Formula, Symmetry, System, Method, Remark, Result
CdZn4Se2Te3, R3m, -, Stillinger-Weber (force field), -, volume 27 Å³/atom
YZrSn, P4/nmm, in the YZrBi lattice, SevenNet-0 (machine-learned potential), without LO-TO splitting, highest phonon wavenumber at q = 0 (without LO–TO splitting) 121 cm-1